- monoclinic C16H17NO in Pc: r2SCAN+rVV10 average volume per atom 8.7 Å³/atom